{"formula": "InGa₄P₄Sb", "sg": "Imm2, no. 44", "xc": "GGA-PBEsol", "modulus of rigidity (Hill average) [GPa]": 40.41, "E_VRH [GPa]": 101.8, "polycrystalline Poisson's ratio ν (Hill average)": 0.260, "Vickers hardness H_V from an empirical formula [GPa]": 6.102, "v_L (polycrystal) [km/s]": 5.141, "transverse elastic wave velocity in the polycrystal [km/s]": 2.927}
{"formula": "In2SnTe", "sg": "I-42d", "case": "neutral In-on-Sn antisite, 32-atom cell", "xc": "GGA-PBEsol", "remark": "doubtful", "net spin magnetic moment per cell [μB]": 0.485, "maximum atom-resolved spin moment [μB]": 0.051}
{"formula": "Pt₂PdIn₄(101̄1) slab", "sg": "R3̄m, no. 166", "case": "3.6-Å-thick slab", "xc": "DFT-LDA", "work function Φ [eV]": 4.21}
{"formula": "LaCu₃Ni₂", "sg": "P6/mmm, no. 191", "xc": "SCAN+rVV10", "DOS within ~0.4 eV of E_F [states/eV per atom]": 0.420}
{"formula": "Cu₂GeO₃(010) slab", "sg": "Cc, no. 9", "case": "15.9-Å-thick slab", "xc": "HSE", "remark": "doubtful: the cells may differ in a second way, such as a distortion that only some of them made, so their differences needn't come from the stated change", "valence band maximum below the vacuum level [eV]": 6.27}
{"formula": "Sr₄Ru₂CoNiSi₄", "sg": "I4̄2m, no. 121", "xc": "PET-OMat-S (machine-learned potential)", "ΔE_f [eV atom⁻¹]": -0.53}
{"formula": "rock-salt GaN", "sg": "Fm-3m", "case": "Bi substituting for Ga, 1 in 27", "xc": "DFT-LDA", "computed maximum gap around the Fermi energy [eV]": 1.074, "computed occupied-unoccupied gap [eV]": 1.074, "lab value": "undoped GaN (adamantine): band gap 3.4 eV (300 K)"}
{"formula": "HfNb2Mo8", "sg": "C2/m", "xc": "HSE12s+SOC", "DOS within ~0.4 eV of E_F [states/eV per atom]": 0.493}